Relaxed structures from a DFT study of these cases:
- bis(ethylcyclopentadienyl)ruthenium adsorbed on a full inhibitor layer of aniline (bound by aniline → C6H6N* + H*; 2.7 per nm²) on bare amorphous Al2O3
- the reaction [C6H5N]H* + Ru(EtCp)2 → [C6H5N]Ru(EtCp)* + EtCpH (Ru(EtCp)2 = bis(ethylcyclopentadienyl)ruthenium) at a full inhibitor layer of aniline (bound by aniline → C6H6N* + H*; 2.7 per nm²) on bare amorphous Al2O3
- bis(ethylcyclopentadienyl)ruthenium adsorbed on a full inhibitor layer of aniline (bound by aniline → C6H6N* + H*; 2.7 per nm²), less one molecule per cell, on bare amorphous Al2O3
- the reaction [C6H5N]H* + Ru(EtCp)2 → [C6H5N]Ru(EtCp)* + EtCpH (Ru(EtCp)2 = bis(ethylcyclopentadienyl)ruthenium) at a full inhibitor layer of aniline (bound by aniline → C6H6N* + H*; 2.7 per nm²), less one molecule per cell, on bare amorphous Al2O3
- the reaction Ru(EtCp)2 → Ru(EtCp)* + EtCp* (Ru(EtCp)2 = bis(ethylcyclopentadienyl)ruthenium) at a full inhibitor layer of aniline (bound by aniline → C6H6N* + H*; 2.7 per nm²), less one molecule per cell, on bare amorphous Al2O3

They can include metastable forms and reference structures, such as a clean host or a free molecule. Learned potentials proposed many of the starting structures, and made any amorphous part.

A slab (Al36C26H38N2O57Ru), relaxed in r2SCAN+rVV10 with the first 52 atoms held:
160
Lattice="10.3634 0 0 -0.0736 10.699 0 0 0 30" pbc="T T F"
H 0.559 4.656 6
H 9.607 0.713 6.199
H 5.632 10.403 6.731
O 0.467 5.129 6.829
O 9.748 10.666 6.761
H 9.216 6.821 7.071
O 5.081 10.394 7.52
H 5.85 3.325 7.611
H 1.074 0.032 7.696
O 8.667 6.339 7.703
O 9.895 2.857 7.856
O 7.309 9.059 7.923
O 7.394 1.112 8.008
O 5.21 2.731 8.013
O 2.407 3.369 8.13
Al 9.449 4.684 8.081
Al 1.776 5.05 8.104
O 2.843 6.349 8.106
Al 8.641 10.293 8.097
O 1.708 0.529 8.281
Al 1.059 2.227 8.485
Al 5.694 1.061 8.626
O 7.882 4.029 8.639
O 9.609 8.793 8.656
Al 8.473 2.212 8.85
Al 5.698 9.097 8.78
Al 8.071 7.672 8.858
O 3.776 9.044 9.201
Al 3.864 3.176 9.336
O 0.419 4.942 9.326
O 9.387 0.712 9.424
Al 3.141 7.388 9.432
O 4.031 1.361 9.509
O 6.329 7.542 9.528
Al 2.936 10.63 9.5
O 5.972 10.427 9.972
Al 6.879 4.149 10.114
O 0.801 2.328 10.245
O 5.134 4.168 10.174
Al 10.305 8.272 10.16
O 1.593 7.613 10.329
O 9.011 7.104 10.36
O 7.605 2.534 10.503
O 2.728 4.054 10.619
Al 0.226 0.58 10.739
O 4.096 6.629 10.674
Al 0.954 4.024 10.781
O 1.936 10.629 10.955
O 7.274 5.504 11.122
Al 5.875 6.843 11.183
O 9.971 9.604 11.252
Al 4.009 4.947 11.604
Al 8.892 5.981 11.726
Al 5.871 10.139 11.677
O 10.124 4.626 11.918
Al 8.054 1.704 12.043
Al 1.935 7.248 12.066
O 9.791 1.375 12.175
O 6.29 8.412 12.173
O 7.235 0.265 12.409
O 2.47 5.662 12.626
O 5.23 5.92 12.606
O 4.41 10.606 12.625
O 4.511 3.472 12.743
O 0.203 7.394 12.68
Al 2.526 10.439 12.68
O 2.711 8.575 12.892
Al 10.068 9.135 12.909
O 2.223 1.509 13.355
O 7.552 2.747 13.51
O 8.633 5.738 13.53
O 0.863 10.256 13.512
Al 0.376 1.248 13.714
Al 9.997 4.518 13.708
Al 7.038 8.591 13.8
Al 3.414 2.639 13.896
Al 5.876 3.252 13.863
O 8.791 8.644 14
O 10.232 2.91 14.283
Al 5.136 6.171 14.298
Al 4.958 0.062 14.384
Al 2.361 5.45 14.416
O 4.947 1.846 14.613
O 0.627 5.561 14.676
O 6.521 7.174 14.718
Al 10.145 7.176 14.671
Al 2.738 8.405 14.718
O 9.295 0.766 14.849
O 6.475 9.997 14.786
O 2.892 3.916 14.896
O 6.081 4.724 14.862
O 3.558 6.734 14.877
Al 8.606 2.449 14.998
Al 7.631 5.742 15.039
O 3.623 9.837 15.108
O 1.135 8.072 15.231
O 8.522 4.211 15.674
Al 7.948 10.561 15.662
O 8.872 6.766 15.949
H 6.45 1.795 16.319
N 7.453 1.625 16.369
H 9.151 4.433 16.372
H 8.578 7.614 16.376
H 0.42 9.998 16.44
H 4.758 8.252 16.798
H 2.433 4.79 17
N 8.271 9.352 17.015
H 9.928 2.356 17.18
H 2.811 2.549 17.227
H 6 5.842 17.168
H 4.45 3.167 17.314
H 7.418 9.074 17.498
C 0.225 9.919 17.502
C 7.893 1.835 17.721
H 1.283 7.148 17.715
C 5.062 7.812 17.736
C 3.707 2.568 17.848
H 4.069 1.54 17.922
C 5.747 6.57 17.927
C 9.313 9.544 17.945
C 9.205 2.229 17.986
C 2.338 5.189 18
H 2.233 10.398 18.03
C 1.726 6.422 18.383
C 1.253 10.129 18.409
H 6.023 1.261 18.598
C 7.034 1.597 18.793
Ru 3.838 6.469 18.959
C 4.871 8.397 19.025
C 3.416 3.148 19.226
C 2.821 4.526 19.174
H 4.372 9.334 19.225
C 9.639 2.416 19.292
H 6.641 4.369 19.317
C 5.999 6.386 19.325
C 9.108 9.363 19.317
H 0.297 2.732 19.472
H 2.712 2.486 19.749
H 8.125 9.064 19.672
H 4.327 3.16 19.835
H 7.856 5.511 19.847
C 1.826 6.529 19.803
C 1.035 9.983 19.775
C 6.787 5.268 19.924
C 5.444 7.522 20
C 7.473 1.776 20.097
C 10.139 9.589 20.218
C 2.506 5.369 20.288
C 8.772 2.195 20.354
H 1.458 7.352 20.395
H 1.838 10.149 20.484
H 6.79 1.583 20.916
H 5.462 7.694 21.065
H 2.724 5.15 21.323
H 9.954 9.458 21.279
H 9.113 2.333 21.372
C 6.436 4.979 21.377
H 5.372 4.752 21.476
H 7.01 4.132 21.752
H 6.655 5.836 22.016

A slab (Al36C12H20N2O57), relaxed in r2SCAN+rVV10 with the first 52 atoms held:
127
Lattice="10.3634 0 0 -0.0736 10.699 0 0 0 30" pbc="T T F"
H 0.559 4.656 6
H 9.607 0.713 6.199
H 5.632 10.403 6.731
O 0.467 5.129 6.829
O 9.748 10.666 6.761
H 9.216 6.821 7.071
O 5.081 10.394 7.52
H 5.85 3.325 7.611
H 1.074 0.032 7.696
O 8.667 6.339 7.703
O 9.895 2.857 7.856
O 7.309 9.059 7.923
O 7.394 1.112 8.008
O 5.21 2.731 8.013
O 2.407 3.369 8.13
Al 9.449 4.684 8.081
Al 1.776 5.05 8.104
O 2.843 6.349 8.106
Al 8.641 10.293 8.097
O 1.708 0.529 8.281
Al 1.059 2.227 8.485
Al 5.694 1.061 8.626
O 7.882 4.029 8.639
O 9.609 8.793 8.656
Al 8.473 2.212 8.85
Al 5.698 9.097 8.78
Al 8.071 7.672 8.858
O 3.776 9.044 9.201
Al 3.864 3.176 9.336
O 0.419 4.942 9.326
O 9.387 0.712 9.424
Al 3.141 7.388 9.432
O 4.031 1.361 9.509
O 6.329 7.542 9.528
Al 2.936 10.63 9.5
O 5.972 10.427 9.972
Al 6.879 4.149 10.114
O 0.801 2.328 10.245
O 5.134 4.168 10.174
Al 10.305 8.272 10.16
O 1.593 7.613 10.329
O 9.011 7.104 10.36
O 7.605 2.534 10.503
O 2.728 4.054 10.619
Al 0.226 0.58 10.739
O 4.096 6.629 10.674
Al 0.954 4.024 10.781
O 1.936 10.629 10.955
O 7.274 5.504 11.122
Al 5.875 6.843 11.183
O 9.971 9.604 11.252
Al 4.009 4.947 11.604
Al 8.893 5.985 11.727
Al 5.876 10.136 11.675
O 10.127 4.632 11.915
Al 8.055 1.704 12.036
Al 1.934 7.24 12.068
O 9.79 1.374 12.176
O 6.294 8.409 12.178
O 7.237 0.266 12.406
O 2.474 5.659 12.642
O 5.231 5.924 12.611
O 4.409 10.606 12.609
O 4.504 3.478 12.742
O 0.201 7.389 12.676
Al 2.527 10.438 12.682
O 2.709 8.571 12.887
Al 10.07 9.132 12.908
O 2.221 1.514 13.354
O 7.552 2.756 13.491
O 8.632 5.733 13.531
O 0.86 10.259 13.508
Al 0.378 1.25 13.713
Al 10.008 4.525 13.701
Al 7.039 8.584 13.808
Al 3.408 2.647 13.903
Al 5.875 3.257 13.851
O 8.793 8.634 13.999
O 10.23 2.915 14.269
Al 5.135 6.17 14.305
Al 4.953 0.063 14.364
Al 2.364 5.446 14.44
O 4.946 1.847 14.6
O 0.626 5.565 14.683
O 6.521 7.172 14.74
Al 10.145 7.181 14.677
Al 2.738 8.409 14.712
O 6.468 9.999 14.772
O 9.296 0.776 14.87
O 2.905 3.916 14.92
O 6.085 4.722 14.862
O 3.561 6.738 14.899
Al 8.603 2.459 14.978
Al 7.632 5.731 15.038
O 3.606 9.855 15.08
O 1.133 8.084 15.225
O 8.527 4.202 15.681
Al 7.919 10.593 15.661
O 8.865 6.765 15.953
H 6.374 1.811 16.131
N 7.366 1.651 16.298
H 9.17 4.415 16.368
H 8.56 7.616 16.362
H 0.397 9.872 16.582
N 8.192 9.365 17.008
H 9.796 1.744 17.417
H 7.307 9.118 17.444
C 7.669 2.047 17.638
C 0.135 9.817 17.632
C 9.182 9.519 18.002
C 8.995 2.073 18.074
H 5.625 2.433 18.172
H 2.125 10.219 18.287
C 6.656 2.436 18.512
C 1.111 9.994 18.601
C 9.299 2.467 19.369
C 8.882 9.375 19.36
H 10.332 2.459 19.695
H 7.864 9.143 19.659
C 6.969 2.834 19.806
C 0.805 9.869 19.952
C 8.288 2.849 20.242
C 9.866 9.551 20.322
H 6.172 3.134 20.475
H 1.571 10.005 20.706
H 8.526 3.155 21.253
H 9.609 9.443 21.369

A slab (Al36C12H20N2O57), relaxed in r2SCAN+rVV10 with the first 52 atoms held:
127
Lattice="10.3634 0 0 -0.0736 10.699 0 0 0 30" pbc="T T F"
H 0.559 4.656 6
H 9.607 0.713 6.199
H 5.632 10.403 6.731
O 0.467 5.129 6.829
O 9.748 10.666 6.761
H 9.216 6.821 7.071
O 5.081 10.394 7.52
H 5.85 3.325 7.611
H 1.074 0.032 7.696
O 8.667 6.339 7.703
O 9.895 2.857 7.856
O 7.309 9.059 7.923
O 7.394 1.112 8.008
O 5.21 2.731 8.013
O 2.407 3.369 8.13
Al 9.449 4.684 8.081
Al 1.776 5.05 8.104
O 2.843 6.349 8.106
Al 8.641 10.293 8.097
O 1.708 0.529 8.281
Al 1.059 2.227 8.485
Al 5.694 1.061 8.626
O 7.882 4.029 8.639
O 9.609 8.793 8.656
Al 8.473 2.212 8.85
Al 5.698 9.097 8.78
Al 8.071 7.672 8.858
O 3.776 9.044 9.201
Al 3.864 3.176 9.336
O 0.419 4.942 9.326
O 9.387 0.712 9.424
Al 3.141 7.388 9.432
O 4.031 1.361 9.509
O 6.329 7.542 9.528
Al 2.936 10.63 9.5
O 5.972 10.427 9.972
Al 6.879 4.149 10.114
O 0.801 2.328 10.245
O 5.134 4.168 10.174
Al 10.305 8.272 10.16
O 1.593 7.613 10.329
O 9.011 7.104 10.36
O 7.605 2.534 10.503
O 2.728 4.054 10.619
Al 0.226 0.58 10.739
O 4.096 6.629 10.674
Al 0.954 4.024 10.781
O 1.936 10.629 10.955
O 7.274 5.504 11.122
Al 5.875 6.843 11.183
O 9.971 9.604 11.252
Al 4.009 4.947 11.604
Al 8.893 5.984 11.727
Al 5.877 10.136 11.675
O 10.128 4.633 11.916
Al 8.056 1.704 12.037
Al 1.933 7.242 12.069
O 9.791 1.374 12.175
O 6.295 8.409 12.176
O 7.24 0.265 12.405
O 2.474 5.66 12.641
O 5.231 5.925 12.611
O 4.41 10.607 12.609
O 4.505 3.478 12.742
O 0.201 7.392 12.68
Al 2.528 10.438 12.682
O 2.711 8.571 12.888
Al 10.068 9.135 12.909
O 2.222 1.514 13.354
O 7.551 2.755 13.491
O 8.632 5.734 13.53
O 0.862 10.258 13.508
Al 0.379 1.25 13.713
Al 10.007 4.526 13.703
Al 7.038 8.584 13.806
Al 3.409 2.647 13.903
Al 5.875 3.257 13.853
O 8.792 8.64 14.001
O 10.23 2.915 14.269
Al 5.136 6.17 14.305
Al 4.953 0.065 14.365
Al 2.365 5.446 14.439
O 4.946 1.847 14.601
O 0.627 5.567 14.683
O 6.521 7.172 14.739
Al 10.148 7.183 14.679
Al 2.74 8.41 14.713
O 6.467 9.999 14.769
O 9.297 0.774 14.862
O 2.904 3.917 14.918
O 6.085 4.723 14.861
O 3.562 6.738 14.899
Al 8.603 2.457 14.978
Al 7.633 5.733 15.038
O 3.608 9.855 15.082
O 1.136 8.085 15.229
O 8.526 4.204 15.677
Al 7.925 10.586 15.652
O 8.866 6.768 15.952
H 6.385 1.805 16.156
N 7.38 1.645 16.302
H 9.162 4.412 16.374
H 8.563 7.62 16.365
H 0.402 9.829 16.592
N 8.19 9.36 17.004
H 9.841 1.871 17.337
H 7.3 9.122 17.436
C 7.706 2.006 17.647
C 0.125 9.829 17.64
C 9.043 2.113 18.036
C 9.166 9.556 18.005
H 5.663 2.2 18.277
H 2.108 10.256 18.303
C 6.704 2.272 18.577
C 1.089 10.051 18.613
C 9.369 2.471 19.337
C 8.845 9.483 19.364
H 0.048 2.53 19.624
H 7.822 9.273 19.66
C 7.037 2.632 19.877
C 0.762 9.998 19.964
C 8.367 2.732 20.264
C 9.816 9.705 20.331
H 6.246 2.837 20.589
H 1.517 10.17 20.721
H 8.623 3.009 21.278
H 9.542 9.656 21.379

A slab (Al36C26H38N2O57Ru), relaxed in r2SCAN+rVV10 with the first 52 atoms held:
160
Lattice="10.3634 0 0 -0.0736 10.699 0 0 0 30" pbc="T T F"
H 0.559 4.656 6
H 9.607 0.713 6.199
H 5.632 10.403 6.731
O 0.467 5.129 6.829
O 9.748 10.666 6.761
H 9.216 6.821 7.071
O 5.081 10.394 7.52
H 5.85 3.325 7.611
H 1.074 0.032 7.696
O 8.667 6.339 7.703
O 9.895 2.857 7.856
O 7.309 9.059 7.923
O 7.394 1.112 8.008
O 5.21 2.731 8.013
O 2.407 3.369 8.13
Al 9.449 4.684 8.081
Al 1.776 5.05 8.104
O 2.843 6.349 8.106
Al 8.641 10.293 8.097
O 1.708 0.529 8.281
Al 1.059 2.227 8.485
Al 5.694 1.061 8.626
O 7.882 4.029 8.639
O 9.609 8.793 8.656
Al 8.473 2.212 8.85
Al 5.698 9.097 8.78
Al 8.071 7.672 8.858
O 3.776 9.044 9.201
Al 3.864 3.176 9.336
O 0.419 4.942 9.326
O 9.387 0.712 9.424
Al 3.141 7.388 9.432
O 4.031 1.361 9.509
O 6.329 7.542 9.528
Al 2.936 10.63 9.5
O 5.972 10.427 9.972
Al 6.879 4.149 10.114
O 0.801 2.328 10.245
O 5.134 4.168 10.174
Al 10.305 8.272 10.16
O 1.593 7.613 10.329
O 9.011 7.104 10.36
O 7.605 2.534 10.503
O 2.728 4.054 10.619
Al 0.226 0.58 10.739
O 4.096 6.629 10.674
Al 0.954 4.024 10.781
O 1.936 10.629 10.955
O 7.274 5.504 11.122
Al 5.875 6.843 11.183
O 9.971 9.604 11.252
Al 4.009 4.947 11.604
Al 8.88 5.943 11.709
Al 5.844 10.17 11.673
O 10.127 4.63 11.885
Al 8.051 1.722 12.057
Al 1.966 7.16 12.098
O 9.784 1.377 12.18
O 6.253 8.441 12.163
O 7.185 0.312 12.414
O 2.461 5.573 12.552
O 5.25 5.923 12.602
O 4.394 10.666 12.641
Al 2.536 10.419 12.666
O 4.542 3.489 12.755
O 0.206 7.442 12.832
O 2.74 8.542 12.885
Al 10.055 9.191 12.937
O 2.202 1.604 13.32
O 8.71 5.682 13.514
O 0.905 10.29 13.491
O 7.549 2.713 13.573
Al 0.405 1.294 13.7
Al 10.202 4.582 13.662
Al 3.358 2.761 13.817
Al 6.976 8.644 13.784
Al 5.9 3.276 13.884
O 8.692 8.988 14.027
O 10.264 2.976 14.277
Al 5.122 6.173 14.285
Al 4.952 0.097 14.404
O 4.874 1.912 14.688
Al -0.018 7.131 14.718
O 6.545 7.178 14.678
Al 2.796 8.376 14.69
O 0.765 5.525 14.796
O 6.448 10.045 14.797
O 9.436 0.82 14.878
O 6.08 4.743 14.865
Al 8.659 2.473 15.049
Al 7.676 5.746 14.981
O 3.601 6.718 15.004
O 3.639 9.826 15.08
O 3.079 3.852 15.173
O 1.201 8.162 15.314
Al 8.121 10.42 15.484
Al 2.388 5.439 15.564
O 8.46 4.225 15.74
O 8.935 6.816 15.819
H 8.61 7.692 16.218
N 7.66 1.489 16.449
H 9.105 4.495 16.403
H 6.646 1.599 16.544
Ru 3.871 2.479 16.61
H 1.673 7.047 16.915
N 8.185 9.15 16.864
H 7.228 8.881 17.081
H 2.929 10.537 17.06
H 0.344 9.956 17.155
H 9.808 2.976 17.271
H 1.252 1.844 17.413
C 2.029 6.125 17.422
C 3.192 0.756 17.597
H 6.574 3.698 17.58
C 8.225 1.586 17.774
C 2.268 1.842 17.772
H 5.405 4.975 17.945
H 10.313 5.439 18.015
H 4.067 6.907 18.007
C 8.979 9.011 18.014
C 10.291 9.492 18.044
C 9.312 2.413 18.056
H 5.313 0.534 18.224
C 4.432 1.144 18.18
C 0.964 5.667 18.322
C 3.133 6.465 18.332
C 6.096 4.254 18.387
C 2.94 2.899 18.455
H 6.972 0.075 18.635
C 4.296 2.482 18.688
H 2.528 3.859 18.725
C 7.729 0.818 18.831
H 6.879 4.801 18.92
H 7.464 7.963 19.126
C 8.478 8.354 19.145
C 0.691 9.364 19.196
H 1.704 9.748 19.206
C 9.832 2.526 19.341
C 5.354 3.32 19.346
H 0.306 3.19 19.51
C 1.412 5.71 19.608
C 2.768 6.209 19.625
H 6.074 2.663 19.835
H 5.54 6.53 20
C 8.239 0.925 20.114
H 4.873 3.919 20.124
H 4.759 8.105 20.154
C 9.248 8.231 20.292
C 0.175 8.745 20.33
C 9.284 1.797 20.384
H 0.84 5.458 20.494
C 4.897 7.136 20.642
H 7.833 0.295 20.897
C 3.556 6.453 20.874
H 8.834 7.728 21.159
H 0.779 8.648 21.223
H 9.689 1.881 21.385
H 3.713 5.506 21.408
H 2.949 7.062 21.554
H 5.425 7.304 21.583

A slab (Al36C26H38N2O57Ru), relaxed in r2SCAN+rVV10 with the first 52 atoms held:
160
Lattice="10.3634 0 0 -0.0736 10.699 0 0 0 30" pbc="T T F"
H 0.559 4.656 6
H 9.607 0.713 6.199
H 5.632 10.403 6.731
O 0.467 5.129 6.829
O 9.748 10.666 6.761
H 9.216 6.821 7.071
O 5.081 10.394 7.52
H 5.85 3.325 7.611
H 1.074 0.032 7.696
O 8.667 6.339 7.703
O 9.895 2.857 7.856
O 7.309 9.059 7.923
O 7.394 1.112 8.008
O 5.21 2.731 8.013
O 2.407 3.369 8.13
Al 9.449 4.684 8.081
Al 1.776 5.05 8.104
O 2.843 6.349 8.106
Al 8.641 10.293 8.097
O 1.708 0.529 8.281
Al 1.059 2.227 8.485
Al 5.694 1.061 8.626
O 7.882 4.029 8.639
O 9.609 8.793 8.656
Al 8.473 2.212 8.85
Al 5.698 9.097 8.78
Al 8.071 7.672 8.858
O 3.776 9.044 9.201
Al 3.864 3.176 9.336
O 0.419 4.942 9.326
O 9.387 0.712 9.424
Al 3.141 7.388 9.432
O 4.031 1.361 9.509
O 6.329 7.542 9.528
Al 2.936 10.63 9.5
O 5.972 10.427 9.972
Al 6.879 4.149 10.114
O 0.801 2.328 10.245
O 5.134 4.168 10.174
Al 10.305 8.272 10.16
O 1.593 7.613 10.329
O 9.011 7.104 10.36
O 7.605 2.534 10.503
O 2.728 4.054 10.619
Al 0.226 0.58 10.739
O 4.096 6.629 10.674
Al 0.954 4.024 10.781
O 1.936 10.629 10.955
O 7.274 5.504 11.122
Al 5.875 6.843 11.183
O 9.971 9.604 11.252
Al 4.009 4.947 11.604
Al 8.893 5.979 11.722
Al 5.872 10.133 11.674
O 10.128 4.628 11.92
Al 8.051 1.697 12.038
Al 1.944 7.243 12.067
O 9.787 1.362 12.18
O 6.289 8.414 12.184
O 7.228 0.261 12.416
O 2.484 5.663 12.644
O 5.235 5.918 12.605
O 4.413 10.614 12.612
O 4.498 3.476 12.746
O 0.219 7.396 12.678
Al 2.529 10.444 12.685
O 2.719 8.575 12.886
Al 10.071 9.135 12.904
O 2.219 1.511 13.366
O 7.547 2.759 13.483
O 8.629 5.743 13.516
O 0.864 10.252 13.519
Al 0.366 1.237 13.729
Al 9.989 4.518 13.713
Al 5.874 3.267 13.848
Al 7.051 8.616 13.812
Al 3.404 2.647 13.911
O 8.802 8.621 13.979
O 10.228 2.903 14.269
Al 5.136 6.176 14.294
Al 4.973 0.067 14.363
Al 2.362 5.448 14.439
O 4.95 1.852 14.609
O 0.624 5.563 14.676
O 6.511 7.19 14.725
Al 10.149 7.189 14.653
Al 2.744 8.411 14.708
O 6.49 10.015 14.817
O 9.266 0.767 14.88
O 2.911 3.922 14.93
O 6.086 4.734 14.86
O 3.567 6.739 14.902
Al 8.597 2.446 14.969
Al 7.631 5.756 15.021
O 3.622 9.853 15.076
O 1.148 8.066 15.234
O 8.544 4.22 15.633
Al 7.932 10.582 15.782
O 8.866 6.789 15.914
H 6.373 1.814 16.041
N 7.349 1.699 16.314
H 9.161 4.424 16.346
H 8.6 7.621 16.389
H 0.616 9.895 16.424
H 5.298 8.282 16.585
N 8.369 9.439 17.132
H 5.526 0.188 17.344
C 0.372 10.126 17.454
C 7.51 2.294 17.598
C 5.291 8.655 17.595
H 9.645 1.973 17.675
H 5.426 2.774 17.818
H 2.421 0.068 17.937
C 9.418 9.902 17.913
C 5.368 10.032 17.994
H 7.581 6.223 18.105
H 10.178 7.468 18.054
C 8.781 2.417 18.165
C 6.412 2.839 18.268
C 1.347 10.591 18.321
H 9.955 5.791 18.487
C 8.136 6.907 18.741
Ru 7.067 8.819 18.741
H 5.051 6.808 18.837
C 9.65 6.813 18.756
C 5.156 7.884 18.792
H 1.964 5.851 19.204
C 9.162 10.137 19.279
C 8.946 3.076 19.377
C 5.292 10.09 19.405
C 6.586 3.488 19.485
C 1.146 0.102 19.678
H 8.113 10.204 19.658
H 9.94 3.158 19.8
C 5.142 8.774 19.923
H 5.447 0.296 19.99
C 7.853 3.615 20.044
H 5.723 3.91 19.989
C 7.713 7.161 20.074
H 1.514 8.123 20.121
C 10.022 7.122 20.178
C 10.158 10.545 20.159
H 1.921 0.461 20.345
C 1.921 6.016 20.282
H 6.804 6.757 20.501
H 2.945 6.14 20.641
C 1.076 7.247 20.617
H 1.506 5.117 20.744
C 8.907 7.324 20.907
H 7.991 4.144 20.979
H 9.993 0.014 21.204
C 4.886 8.408 21.349
H 5.091 7.344 21.493
H 3.811 8.529 21.54
H 1.107 7.448 21.693
H 8.89 7.59 21.958
H 6.755 9.124 22.162
H 5.439 10.293 22.282
C 5.685 9.232 22.352
H 5.478 8.912 23.373

A slab (Al36C19H28N2O57Ru), relaxed in r2SCAN+rVV10 with the first 52 atoms held:
143
Lattice="10.3634 0 0 -0.0736 10.699 0 0 0 30" pbc="T T F"
H 0.559 4.656 6
H 9.607 0.713 6.199
H 5.632 10.403 6.731
O 0.467 5.129 6.829
O 9.748 10.666 6.761
H 9.216 6.821 7.071
O 5.081 10.394 7.52
H 5.85 3.325 7.611
H 1.074 0.032 7.696
O 8.667 6.339 7.703
O 9.895 2.857 7.856
O 7.309 9.059 7.923
O 7.394 1.112 8.008
O 5.21 2.731 8.013
O 2.407 3.369 8.13
Al 9.449 4.684 8.081
Al 1.776 5.05 8.104
O 2.843 6.349 8.106
Al 8.641 10.293 8.097
O 1.708 0.529 8.281
Al 1.059 2.227 8.485
Al 5.694 1.061 8.626
O 7.882 4.029 8.639
O 9.609 8.793 8.656
Al 8.473 2.212 8.85
Al 5.698 9.097 8.78
Al 8.071 7.672 8.858
O 3.776 9.044 9.201
Al 3.864 3.176 9.336
O 0.419 4.942 9.326
O 9.387 0.712 9.424
Al 3.141 7.388 9.432
O 4.031 1.361 9.509
O 6.329 7.542 9.528
Al 2.936 10.63 9.5
O 5.972 10.427 9.972
Al 6.879 4.149 10.114
O 0.801 2.328 10.245
O 5.134 4.168 10.174
Al 10.305 8.272 10.16
O 1.593 7.613 10.329
O 9.011 7.104 10.36
O 7.605 2.534 10.503
O 2.728 4.054 10.619
Al 0.226 0.58 10.739
O 4.096 6.629 10.674
Al 0.954 4.024 10.781
O 1.936 10.629 10.955
O 7.274 5.504 11.122
Al 5.875 6.843 11.183
O 9.971 9.604 11.252
Al 4.009 4.947 11.604
Al 8.892 5.988 11.729
Al 5.876 10.131 11.676
O 10.131 4.639 11.912
Al 8.053 1.702 12.034
Al 1.936 7.24 12.07
O 9.788 1.375 12.172
O 6.294 8.407 12.184
O 7.232 0.268 12.407
O 2.477 5.658 12.647
O 5.229 5.921 12.612
O 4.409 10.598 12.616
O 4.496 3.474 12.74
O 0.207 7.384 12.673
Al 2.524 10.437 12.682
O 2.702 8.571 12.901
Al 10.073 9.124 12.907
O 2.219 1.512 13.358
O 7.547 2.761 13.481
O 8.626 5.721 13.528
O 0.856 10.259 13.507
Al 0.371 1.252 13.71
Al 10.014 4.535 13.695
Al 5.871 3.258 13.84
Al 7.043 8.583 13.818
Al 3.404 2.645 13.905
O 8.799 8.602 13.985
O 10.232 2.925 14.259
Al 5.128 6.173 14.305
Al 4.965 0.05 14.368
Al 2.361 5.447 14.445
O 4.944 1.842 14.599
O 0.623 5.576 14.69
O 6.516 7.165 14.737
Al 10.133 7.195 14.695
Al 2.722 8.417 14.729
O 6.489 10.002 14.785
O 9.291 0.791 14.863
O 2.904 3.916 14.926
O 6.073 4.716 14.862
O 3.554 6.74 14.911
Al 8.602 2.461 14.963
Al 7.623 5.72 15.033
O 3.623 9.845 15.1
O 1.119 8.099 15.253
O 8.521 4.192 15.685
Al 7.938 10.587 15.702
H 6.366 1.779 15.979
O 8.847 6.746 15.957
N 7.336 1.657 16.271
H 9.182 4.428 16.347
H 8.513 7.596 16.355
H 0.564 0.005 16.836
N 8.435 9.341 16.928
H 4.785 8.288 17.483
H 5.168 0.265 17.577
C 7.452 2.19 17.583
H 5.486 3.061 17.576
C 0.328 10.084 17.71
C 9.52 9.291 17.776
H 9.454 1.455 17.89
C 6.4 2.917 18.145
C 8.632 2.028 18.308
C 5.188 8.851 18.314
C 5.373 10.266 18.352
Ru 7.238 9.263 18.566
H 2.189 10.584 18.616
C 1.278 10.001 18.703
H 8.638 7.59 18.802
C 9.382 8.399 18.88
H 5.87 6.248 19.126
C 6.524 3.444 19.423
C 8.753 2.567 19.582
C 5.624 8.302 19.583
C 5.951 10.585 19.632
C 1.099 9.166 19.82
H 5.688 3.98 19.854
C -0.025 8.37 19.905
H 6.331 0.868 19.958
C 5.554 6.864 19.975
H 9.672 2.416 20.135
C 7.698 3.272 20.15
H 4.501 6.607 20.156
C 6.052 9.39 20.398
H 1.861 9.125 20.589
H 10.214 7.682 20.734
H 7.437 6.755 21.043
H 7.79 3.68 21.149
C 6.381 6.53 21.209
H 6.466 9.317 21.391
H 6.295 5.475 21.467
H 6.045 7.106 22.072
